Computed values

BaMn₃P₄O₁₄ (100) in P2₁/c, terminated by half a plane of MnO₂ over O, from the bulk band edges by HSE -> IP 7.74 eV